low-density a-InGaZnO4 (ρ = 4.75 g/cm³), O atom (neighbours Ga at 1.81 Å (which has 3 O), Ga at 1.89 Å (4 O), In at 2.20 Å (5 O); 3.29 Å from the defect) at an O vacancy (charge +1; the missing O was bonded to 2 In and 1 Ga; nearest metals In at 1.8 Å, Ga at 2.0 Å, Zn at 3.0 Å, In at 3.1 Å and Ga at 3.4 Å) by HSE06 on r2SCAN geometries (remark: not checked against measurements; a learned potential made the glass; this form is never the stable one in HSE06) → isotropic ¹⁷O hyperfine coupling -24.2 MHz, principal ¹⁷O hyperfine value (smallest in size) -11.8 MHz, principal ¹⁷O hyperfine value (middle in size) -12.2 MHz, principal ¹⁷O hyperfine value (largest in size) -48.5 MHz